Formula  Space group  Case  Functional  Remark  E$_{vac}$ − E$_{F}$ [eV]
AlPd$_{2}$Zr$_{2}$Sb  I-42d  (110) slab, 6.6 Å thin film  HISS+SOC  doubtful  3.83
IrBa$_{3}$O$_{7}$  P4/mbm  (100) slab, 3.9 Å thin film  r2SCAN  -  4.62
Sc4GeS3  -  (100) film, about 8 Å thick, with In for the outermost Sc  SG4  -  3.71
Al$_{2}$CuIr  Cmme  (110) slab, 4.3 Å thin film  r2SCAN  -  4.76
FeMnBaP$_{2}$  I-4m2  (100) slab, 7.6 Å thin film  r2SCAN+rVV10  -  3.29
In$_{3}$Ru  -  (100)-cut slab, with a thickness of about 10 Å  HSE06  doubtful: the cells may be in different spin or electronic states, so their differences needn't come from the stated change  3.98
Zr$_{4}$CN$_{3}$  P4/mmm  (110) slab, 4.6 Å thin film  PBEsol  -  2.47
Ga$_{2}$Ti$_{2}$Mg  P4/mbm  (101) slab, 9.2 Å thin film  PBEsol  -  3.69
Sr4Au2N  I4/mmm  (100) surface, 12.6 Å film  rev-vdW-DF2  -  2.61
YMnSiN  P4/nmm  (100) surface, 3.6 Å film  r2SCAN  doubtful  3.50
Pt$_{3}$Te$_{8}$  R-3  (0001) slab, 10.8 Å thin film  PBEsol  -  4.64
HfTaB4  P6/mmm  (11-20) surface, 4.7 Å film  r2SCAN  -  4.73
IrSr$_{2}$O$_{3}$  -  (100)-cut slab, thickness t ≈ 7 Å (ordered-cell indices)  HSE06  -  2.07
L12 Fe$_{3}$Ge  -  (111) slab, 4.2 Å thin film  PBEsol  -  4.83
In2AlN3  P-3m1  (10-10) surface, 13.6 Å film  r2SCAN+D3(BJ)  -  5.10
AlRh$_{2}$Nb  P4/mmm  (110) slab, 4.1 Å thin film  LDA  -  4.73
In$_{2}$Mg$_{3}$Ca$_{3}$  P-62m  (10-10) slab, 13.9 Å thin film  PBEsol  -  3.23
Ni$_{2}$Co$_{3}$Rh  P3m1  (11-20) slab, 7.6 Å thin film  r2SCAN  -  4.36
Cu$_{3}$NiPt$_{2}$  C2/m  (100) slab, 3.9 Å thin film  HSE06  -  4.87
CrHfP  P-62m  (10-10) slab, 22.7 Å thin film  r2SCAN  doubtful  4.00
ZnAuTi$_{4}$C$_{2}$  P-6m2  (11-20) slab, 6.1 Å thin film  r2SCAN+SOC  -  3.31
Co$_{3}$Zr$_{2}$Hf  P-3m1  (10-10) slab, 7.7 Å thin film  HISS  doubtful  3.60
NbTa$_{3}$C  C2/m  (110) slab, 6.3 Å thin film  r2SCAN  -  3.57
GaIn$_{2}$Zr  I4/mmm  (100) slab, 4.1 Å thin film  r2SCAN+SOC  -  3.94